- Ta2Si (I4/mcm), Sn substituting for Ta, 1 in 16: DFT (PBE) energy of substitution 2.49 eV
- cupric oxide (P4_2/mmc), substitutional H impurity at the O site, sublattice concentration 1/16: DFT (PBE) energy of substitution 1.86 eV
- cubic strontium disilicide, substitutional Ge impurity at the Si site, sublattice concentration 1/16: PBE+D3 (remark: doubtful: it includes the strain energy of another functional's geometry) energy of substitution -0.12 eV
- TaMoCo3Ni3 (Amm2), substitutional Ti impurity at the Ta site, sublattice concentration 1/4: DFT (PBE) (remark: doubtful: it includes the strain energy of another functional's geometry) energy of substitution -0.35 eV
- Mo3TlTe3 (P6_3/m), substitutional In impurity at the Tl site, sublattice concentration 1/4: TPSS (remark: doubtful: it includes the strain energy of another functional's geometry) energy of substitution 0.32 eV
- InGaPAs (P-4m2), substitutional Mg impurity at the Ga site, at a (001) biaxial strain of +1.5% (ordered structure's axes), site fraction 1/8: PET-OMAD-S (machine-learned potential) energy of substitution 0.12 eV
- ordered In1.5Ga0.5S3 (R3), substitutional Hg impurity at the In site (site 3 of 3), sublattice concentration 1/9: TPSS (remark: doubtful: it includes the strain energy of another functional's geometry) energy of substitution 2.41 eV
- MoSeTe (P-6m2), substitutional As impurity at the Se site, sublattice concentration 1/8: PET-MAD-S 1.6 (machine-learned potential) (remark: doubtful: it includes the strain energy of another functional's geometry) energy of substitution 0.97 eV
- YAl2N3 (P-3m1), Pb substituting for Al, 1 in 8: PET-OMat-S+D3(BJ) (machine-learned potential) energy of substitution 6.00 eV
- BiSb3Se3Te3 (Cm), substitutional S impurity at the Te site (site 3 of 3), sublattice concentration 1/9: PET-OMat-S (machine-learned potential) (remark: doubtful: it includes the strain energy of another functional's geometry) energy of substitution -0.02 eV
- In3Al3PAs5 (P3m1), Ge substituting for Al (site 2 of 3), 1 in 9: MACE-MPA-0 (machine-learned potential) energy of substitution 1.33 eV
- Ti2Ru2IrRhAl2 (I4mm), substitutional Ni impurity at the Ir site, sublattice concentration 1/4: r2SCAN+rVV10 (remark: doubtful: it includes the strain energy of another functional's geometry) energy of substitution 1.31 eV